Simulation summary

Calculations on As₂Ba₂Ca in Ibam with MS0 yield an electron effective mass of 0.36 m0.

Calculations on C₉H₁₁NS₃ in P1 with TASK (remark: doubtful) yield an electron effective mass of 4.06 m0.